| crystal | system | method | remark | core-level C 1s binding-energy shift (relative to C bonded to 3 H and C in gaseous In(acac)3) [eV] | initial-state part of the C 1s shift (relative to C bonded to 3 H and C in gaseous In(acac)3) [eV] | final-state (screening) part of the C 1s shift (relative to C bonded to 3 H and C in gaseous In(acac)3) [eV] |
|---|---|---|---|---|---|---|
| hydroxyl-terminated α-Al2O3(0001) at a bridging OH coverage of 15.3 nm⁻² | C atom (bonded to 3 H and C; one of 6 alike) of intact adsorbed In(acac)3, surface coverage 0.73 nm⁻² | r2SCAN ΔSCF on r2SCAN+rVV10 geometries | not checked against measurements | -0.87 | -0.02 | -0.85 |